Relaxed structures from a DFT study of these cases:
- an O dangling bond (backed by one Hf) with F in place of the O near the interface of amorphous HfO2 on monolayer MoS2
- an O dangling bond (backed by one Hf) near the interface of amorphous HfO2 on monolayer MoS2

They can include metastable forms and reference structures, such as a clean host or a free molecule. Learned potentials proposed many of the starting structures, and made any amorphous part.

A periodic cell (FH7Hf46Mo16O95S32), relaxed in r2SCAN+rVV10:
197
Lattice="12.6898 0 0 0 10.9897 0 0 0 19.6023" pbc="T T T"
S 1.361 1.38 1.55
S 7.68 1.382 1.518
S 10.883 1.388 1.545
S 6.093 4.124 1.534
S 9.294 4.112 1.526
S 12.476 4.114 1.535
S 1.369 6.87 1.53
S 7.682 6.873 1.512
S 10.881 6.859 1.493
S 2.954 9.637 1.54
S 9.289 9.648 1.523
S 12.484 9.632 1.5
S 4.51 1.386 1.555
S 2.936 4.122 1.575
S 4.501 6.889 1.568
S 6.099 9.634 1.557
Mo 10.892 8.699 3.039
Mo 2.934 0.466 3.118
Mo 6.106 0.471 3.104
Mo 9.274 0.476 3.078
Mo 12.462 0.452 3.092
Mo 1.352 3.204 3.124
Mo 4.528 3.212 3.118
Mo 7.693 3.216 3.075
Mo 10.879 3.221 3.099
Mo 2.938 5.958 3.118
Mo 6.109 5.96 3.087
Mo 9.281 5.96 3.057
Mo 12.464 5.957 3.076
Mo 1.363 8.703 3.078
Mo 4.526 8.714 3.115
Mo 7.693 8.703 3.073
S 7.694 1.394 4.646
S 10.85 1.375 4.645
S 9.278 4.144 4.634
S 7.705 6.877 4.628
S 10.858 6.875 4.599
S 9.301 9.597 4.582
S 12.463 9.593 4.612
S 1.328 1.36 4.662
S 4.525 1.379 4.676
S 2.949 4.128 4.686
S 6.127 4.138 4.652
S 12.454 4.149 4.657
S 1.348 6.878 4.654
S 4.539 6.875 4.664
S 2.93 9.614 4.665
S 6.128 9.622 4.665
H 9.012 10.126 6.676
H 11.23 7.438 7.005
O 2.472 2.021 7.212
H 9.008 3.415 7.153
O 12.06 2.583 7.334
O 11.888 10.667 7.269
O 9.137 10.805 7.349
O 12.117 7.516 7.377
Hf 10.72 1.204 7.546
O 1.586 4.768 7.606
F 6.705 6.386 7.602
O 3.643 6.638 7.61
O 5.272 3.818 7.783
O 4.294 9.788 7.817
O 8.935 2.824 7.923
O 1.89 9.775 7.964
Hf 3.088 0.512 8.314
O 5.154 1.079 8.259
Hf 1.042 2.856 8.336
Hf 3.601 4.742 8.253
O 11.004 4.986 8.345
Hf 12.646 9.291 8.408
O 7.549 8.983 8.468
Hf 6.564 2.613 8.642
Hf 0.092 5.817 8.563
Hf 3.243 8.218 8.638
Hf 5.964 10.216 8.844
O 1.287 7.507 9.059
O 7.483 0.675 9.247
O 1.019 1.113 9.296
Hf 7.207 7.069 9.318
O 10.455 0.72 9.441
O 9.104 6.437 9.402
O 10.684 8.852 9.412
Hf 9.08 10.069 9.393
O 2.96 3.203 9.567
O 7.451 4.435 9.558
Hf 9.59 4.397 9.605
O 5.29 8.076 9.581
O 0.578 4.26 9.905
O 3.695 5.561 10.144
O 3.147 0.176 10.319
O 12.175 6.549 10.44
O 0.427 9.7 10.36
O 5.932 2.547 10.515
O 11.107 3.194 10.579
O 3.045 8.289 10.772
O 8.395 8.518 10.829
O 5.771 10.574 10.779
Hf 10.205 7.356 10.935
O 8.543 2.657 10.997
O 6.493 6.239 11.127
Hf 1.147 0.521 11.189
Hf 0.867 7.93 11.177
Hf 10.295 1.569 11.318
Hf 4.598 6.961 11.314
O 8.861 10.921 11.308
Hf 7.087 1.068 11.413
Hf 2.914 4.001 11.424
O 10.238 5.344 11.373
Hf 6.827 4.165 11.553
Hf 12.184 4.679 11.632
Hf 4.018 10.188 11.856
O 1.498 5.451 11.956
O 1.773 2.305 12.084
O 11.625 8.267 12.126
O 12.03 0.761 12.2
O 4.861 4.278 12.268
O 5.228 8.607 12.486
O 2.055 10.246 12.491
Hf 8.241 9.301 12.753
O 6.844 2.442 13.031
O 8.185 4.684 13.03
O 9.267 7.4 12.979
O 1.493 7.892 13.038
O 4.52 0.625 13.053
O 3.744 6.566 13.157
O 7.124 10.888 13.176
O 9.792 1.697 13.297
O 12.299 3.585 13.362
O 9.936 9.836 13.519
O 12.184 6.158 13.644
O 2.769 4.033 13.671
Hf 1.777 6.079 13.99
Hf 11.167 0.36 14.138
Hf 1.315 2.6 14.136
Hf 11.046 7.948 14.058
O 6.012 5.968 14.199
Hf 8.527 3.025 14.279
Hf 5.028 7.77 14.339
Hf 5.889 0.896 14.444
Hf 4.627 4.481 14.439
Hf 8.049 6.294 14.388
O 7.187 8.329 14.393
Hf 1.594 9.46 14.385
O 12.243 9.593 14.552
O 1.702 0.546 14.666
O 3.549 9.108 14.84
O 4.782 2.516 15.127
O 9.99 6.181 15.127
Hf 11.56 4.788 15.167
O 12.437 1.766 15.344
O 0.928 4.57 15.319
O 1.362 7.54 15.382
O 7.516 1.799 15.535
O 10.18 3.279 15.457
O 7.807 4.538 15.508
O 3.42 5.821 15.483
O 5.706 10.306 15.659
O 10.174 0.545 15.812
O 9.914 8.724 15.877
O 2.258 2.604 16.104
O 11.981 6.565 16.402
O 5.243 7.81 16.367
O 7.847 6.94 16.471
O 5.283 4.513 16.601
Hf 7.083 8.906 16.59
O 1.633 9.684 16.646
Hf 1.273 0.728 16.714
Hf 3.891 9.522 16.849
Hf 11.218 2.1 17.035
Hf 4.228 2.472 17.091
Hf 10.163 7.122 17.104
O 11.825 4.1 17.156
Hf 0.816 7.74 17.246
O 8.073 10.542 17.168
O 3.337 0.539 17.293
Hf 1.219 3.995 17.288
Hf 7.194 5.081 17.325
O 12.066 0.132 17.408
Hf 3.798 5.997 17.448
Hf 10.253 10.195 17.356
Hf 7.741 1.567 17.504
O 1.616 5.934 17.849
O 3.061 7.924 17.803
O 5.794 1.579 17.914
O 11.595 8.474 17.934
O 0.538 2.224 18.009
O 7.819 3.449 18.146
O 3.242 4.008 18.051
O 5.648 9.455 18.141
O 9.741 1.291 18.194
O 9.167 5.667 18.224
O 8.937 8.515 18.247
O 5.669 6.108 18.513
H 5.839 10.327 18.52
H 9.543 4.878 18.631
H 5.83 6.919 19.011
H 8.812 8.344 19.186

A periodic cell (FH7Hf46Mo16O95S32), relaxed in HSE06+D3(BJ):
197
Lattice="12.6898 0 0 0 10.9897 0 0 0 19.6023" pbc="T T T"
S 7.616 1.365 1.544
S 6.028 4.106 1.549
S 10.807 6.847 1.525
S 1.292 6.853 1.542
S 7.616 6.859 1.538
S 12.404 9.617 1.525
S 1.285 1.361 1.563
S 4.441 1.366 1.563
S 10.809 1.372 1.574
S 2.862 4.101 1.578
S 9.224 4.101 1.552
S 12.398 4.1 1.554
S 4.434 6.87 1.573
S 2.879 9.619 1.55
S 6.03 9.614 1.57
S 9.212 9.628 1.56
Mo 2.863 0.449 3.106
Mo 12.393 0.437 3.095
Mo 6.035 0.452 3.097
Mo 9.203 0.46 3.088
Mo 1.281 3.188 3.112
Mo 4.455 3.194 3.103
Mo 7.622 3.199 3.077
Mo 10.808 3.207 3.103
Mo 2.866 5.94 3.099
Mo 6.037 5.942 3.082
Mo 9.209 5.946 3.066
Mo 12.393 5.942 3.075
Mo 1.29 8.687 3.071
Mo 4.452 8.696 3.102
Mo 7.617 8.686 3.079
Mo 10.819 8.684 3.052
S 1.267 1.347 4.637
S 4.452 1.363 4.642
S 7.616 1.376 4.626
S 10.787 1.362 4.628
S 2.877 4.112 4.646
S 6.047 4.119 4.624
S 9.205 4.127 4.619
S 12.389 4.133 4.633
S 1.283 6.861 4.622
S 4.46 6.856 4.629
S 7.627 6.858 4.612
S 10.793 6.859 4.59
S 2.859 9.598 4.633
S 6.046 9.606 4.638
S 9.223 9.581 4.575
S 12.398 9.579 4.595
H 9.04 10.144 6.666
H 11.272 7.449 6.955
H 9.024 3.427 7.137
O 2.477 2.029 7.207
O 12.07 2.591 7.33
O 11.898 10.681 7.259
O 9.155 10.814 7.343
O 12.142 7.535 7.353
Hf 10.735 1.217 7.539
O 1.603 4.785 7.611
F 6.772 6.409 7.603
O 3.651 6.651 7.638
O 5.281 3.839 7.807
O 4.302 9.811 7.821
O 8.96 2.841 7.904
O 1.9 9.795 7.952
Hf 3.092 0.53 8.31
O 5.166 1.098 8.257
Hf 1.054 2.875 8.327
Hf 3.613 4.759 8.281
O 11.008 5.026 8.332
Hf 12.656 9.307 8.396
O 7.56 9.015 8.477
Hf 6.574 2.633 8.65
Hf 0.101 5.837 8.558
Hf 3.247 8.246 8.628
Hf 5.973 10.247 8.841
O 1.288 7.537 9.053
O 7.495 0.691 9.248
O 1.051 1.137 9.296
Hf 7.229 7.11 9.323
O 10.465 0.734 9.433
O 9.109 6.446 9.419
O 10.699 8.861 9.403
Hf 9.101 10.085 9.389
O 2.952 3.232 9.579
O 7.485 4.412 9.566
Hf 9.616 4.415 9.597
O 5.306 8.094 9.574
O 0.548 4.275 9.874
O 3.73 5.55 10.176
O 3.164 0.186 10.317
O 0.44 9.726 10.347
O 12.208 6.565 10.443
O 5.955 2.556 10.524
O 11.107 3.207 10.584
O 3.06 8.299 10.748
O 8.424 8.529 10.829
O 5.788 10.585 10.775
Hf 10.232 7.365 10.928
O 8.557 2.652 11.02
O 6.499 6.241 11.105
Hf 1.174 0.537 11.183
Hf 0.882 7.965 11.169
Hf 10.311 1.578 11.316
Hf 4.616 6.991 11.297
O 8.88 10.928 11.303
Hf 7.108 1.076 11.415
O 10.27 5.361 11.362
Hf 2.971 3.995 11.455
Hf 6.858 4.168 11.559
Hf 12.21 4.687 11.624
Hf 4.042 10.213 11.858
O 1.527 5.413 11.959
O 1.811 2.306 12.094
O 11.649 8.277 12.116
O 12.053 0.779 12.189
O 4.906 4.252 12.298
O 5.223 8.617 12.487
O 2.076 10.248 12.478
Hf 8.277 9.313 12.752
O 4.558 0.647 13.043
O 6.881 2.441 13.04
O 8.209 4.695 13.038
O 9.295 7.416 12.978
O 1.531 7.888 13.02
O 3.781 6.552 13.141
O 7.146 10.888 13.167
O 9.824 1.706 13.295
O 12.333 3.599 13.357
O 9.968 9.846 13.516
O 12.215 6.171 13.648
O 2.805 4.035 13.681
Hf 1.805 6.081 13.978
Hf 11.074 7.964 14.046
Hf 11.202 0.371 14.125
Hf 1.342 2.609 14.133
O 6.046 5.978 14.203
Hf 8.563 3.037 14.28
Hf 5.046 7.766 14.329
Hf 5.925 0.914 14.435
Hf 4.661 4.492 14.445
Hf 8.081 6.307 14.396
O 7.209 8.336 14.382
Hf 1.622 9.46 14.373
O 12.277 9.606 14.52
O 1.723 0.545 14.66
O 3.576 9.111 14.831
O 4.818 2.524 15.136
O 10.03 6.206 15.127
Hf 11.596 4.802 15.166
O 12.469 1.771 15.333
O 0.961 4.57 15.312
O 10.217 3.295 15.444
O 1.369 7.546 15.364
O 7.551 1.811 15.534
O 7.847 4.558 15.512
O 3.454 5.844 15.472
O 5.733 10.322 15.65
O 10.214 0.552 15.801
O 9.99 8.728 15.872
O 2.285 2.6 16.097
O 12.018 6.535 16.436
O 5.263 7.832 16.358
O 7.875 6.969 16.477
O 5.311 4.532 16.596
Hf 7.085 8.93 16.575
O 1.667 9.684 16.632
Hf 1.306 0.729 16.702
Hf 3.91 9.52 16.839
Hf 11.255 2.098 17.022
Hf 4.256 2.463 17.092
O 11.864 4.084 17.146
Hf 10.212 7.135 17.11
Hf 0.855 7.732 17.238
O 8.106 10.541 17.159
O 3.362 0.541 17.289
Hf 1.249 3.991 17.28
Hf 7.227 5.096 17.325
Hf 10.293 10.202 17.339
O 12.099 0.141 17.401
Hf 3.823 5.993 17.443
Hf 7.773 1.572 17.5
O 1.661 5.926 17.845
O 3.082 7.923 17.793
O 5.826 1.579 17.912
O 11.659 8.474 17.924
O 0.576 2.221 17.998
O 3.273 4.002 18.038
O 7.837 3.455 18.133
O 5.665 9.486 18.129
O 9.77 1.296 18.176
O 9.197 5.676 18.218
O 9.032 8.541 18.261
O 5.688 6.103 18.516
H 5.843 10.368 18.479
H 9.566 4.889 18.622
H 5.85 6.877 19.059
H 8.935 8.427 19.207
